At the HSE06@PBE level, a (101̄0)-oriented surface of Ga₃AlIn₂N₆ (P31m) (9.9 Å thick) shows an electron affinity of 3.87 eV.

According to DFT (PBEsol), a neutral Sn antisite on the S site in Ta₃SnS₆ (P6₃/mcm) (pure-element reservoirs, 40-atom supercell) has a defect formation energy of 3.33 eV.

At the DFT (PBEsol) level, a (101̄0)-oriented surface of lithium hexafluoroaurate (R3̄) (5.8 Å thick) shows an ionization energy of 8.28 eV.

According to DFT (PBE), a (101̄0)-oriented film of titanium (thickness of about 11 Å, with substitution of the outermost Ti by Nb) has a computed band gap of 0.00 eV.

According to AM05, a substitutional P impurity at the Se site in ZrSSe (Imma) (substituted fraction x = 1/8) (remark: doubtful: it includes the strain energy of another functional's geometry) has a substitution energy of 2.09 eV.

According to DFT (PBE), indium arsenide (Cmc2₁) has a lattice constant a of 4.358 Å, a lattice constant b of 7.541 Å, a lattice constant c of 7.156 Å, a density of 5.359 g/cm³, a mean distance to the nearest neighbour of 2.670 Å and a mean distance from As to its 4 nearest neighbours of 2.673 Å. Experiment gives InAs (zincblende, F-43m) a density of 5.667 g/cm³.

At the DFT (PBE) level, ordered Ba₀.₅Sr₀.₅Zr₀.₅Ti₀.₅O₃ (Pmm2) shows a highest zone-centre vibration of the computed cell of 747.8 cm⁻¹.

According to DFT (PBEsol), Pb2Ge2Se3Te3 (Cm) (remark: doubtful: it includes the strain energy of another functional's geometry) has an energy of formation of -0.15 eV/atom.

At the SCAN level, a substitutional Ta impurity at the Mo site in C11b molybdenum disilicide (20% Ta-doped) shows a density of states within about 0.4 eV of the Fermi level of 0.213 states/eV per atom.

At the PET-MAD-S 1.6 (machine-learned potential) level, ordered Zn₀.₃₇₅Cd₀.₆₂₅S₀.₅Se₀.₂₅Te₀.₂₅ (Cm) shows a bulk modulus of 53 GPa.

At the PW91 level, In substituting for Al in Co3RhAl4 (Im-3m) (1 in 16) (remark: doubtful: it includes the strain energy of another functional's geometry) shows a substitution energy of 2.22 eV.

According to DFT (PBE), GaAl4P3As2 (Imm2) (remark: without LO-TO splitting) has a top optical phonon of 426 cm-1.

At the PET-MAD-S 1.6 (machine-learned potential) level, LiBe₂PbGe (P4/nmm) shows a volume of 16.8 Å³/atom.

At the DFT (PBE) level, the (11-20) surface of Mo3CrN4 (P-6m2) (5.6 Å film) (remark: doubtful) shows a computed band gap of 0.00 eV.

According to DFT (PBE), neutral C at an interstitial site in yttrium hexaboride (Pm3̄m) (28-atom supercell, B-rich conditions) (remark: doubtful: it includes the strain energy of another functional's geometry) has a defect formation energy of 3.61 eV.

According to r2SCAN meta-GGA, a neutral Si antisite on the Mg site in MgB₂Si₂ (P2₁/c) (pure-element reservoirs, 30-atom supercell) has a defect formation energy of 1.15 eV.

At the DFT (PBEsol) level, ordered LiAl₀.₇₅Ga₀.₂₅O₂ (P1) shows a hole mass (harmonic mean over directions) of 3.482 m_e and an energy of mixing from LiGaO2 and LiAlO2 in the Pna21 structure of 1.869 meV/atom.

According to MACE-MPA-0 (machine-learned potential), Mg₂ZnCuO₄ (Pm) (remark: doubtful: the cell and its end members may not have kept one structure) has an energy of mixing from MgZnO2 and MgCuO2 in the Pmn21 structure of 41.71 meV/atom.

According to DFT (PBE), a (001)-oriented surface of scheelite-type hafnium germanate (10.6 Å thick) has an electron affinity of 3.97 eV.

According to PBE+D3, the (100) surface of BaSeS3 (P21/m) (16.3 Å film) has an ionization energy of 4.78 eV.

According to WC, a (101̄0)-oriented surface of hexagonal sodium antimonide (9.3 Å thick) (remark: doubtful: it includes the strain energy of another functional's geometry) has a surface energy of 0.63 J/m2.

According to HSE06@PBE, Al₂GaP₂As (Imm2) has a computed widest gap near the Fermi level of 2.094 eV and a computed gap between filled and empty levels of 2.094 eV.

At the DFT (PBE) level, S substituting for N (site 2 of 2) in delta-MoN (P63mc) (1 in 16) (remark: doubtful: it includes the strain energy of another functional's geometry) shows a substitution energy of 1.73 eV.

According to MACE-MPA-0 (machine-learned potential), BeZn₅O₆ (P31m) has a transverse speed of sound in a polycrystal of 3.075 km/s and an elastic Debye temperature of 457.1 K.

According to HSE06@PBE, a (112̄0)-oriented surface of ordered Mg₀.₅Cd₀.₅S (P3m1) (4.0 Å thick) has a computed band gap of 3.98 eV.

At the HSE06@PBE level, a (100)-oriented surface of GeSi₅ (I4̄m2) (H-capped slab of thickness 5.8 Å) shows a computed smallest direct gap of 2.188 eV.

According to EAM (force field), a (010)-oriented surface of TiMo (Cmmm) (13.8 Å thick) has a surface energy of 1.76 J/m2.

At the MACE-MPA-0+D3(BJ) (machine-learned potential) level, a neutral O vacancy in HfO2 (P-3m1) (27-atom cell, O-rich) shows a defect formation energy of 5.61 eV.

According to r2SCAN+D3(BJ), a neutral missing Se atom in TiSnS₃Se (P3m1) (24-atom host supercell) has a computed gap between filled and empty levels of 0.149 eV.

At the SCAN level, a substitutional Ti impurity at the vanadium site in cubic vanadium carbide (substituted fraction x = 1/16) shows a density of states within about 0.4 eV of the Fermi level of 0.531 states/eV per atom.

According to DFT (PBE), Ba2ZnS3 (Pnma) has an energy of formation of -1.66 eV/atom.

At the PET-OMat-S (machine-learned potential) level, a neutral Zn-on-Li antisite (site 4 of 4) in Li4Rh2ZnPb (R3m) (32-atom cell, from the pure elements) shows a defect formation energy of -0.17 eV.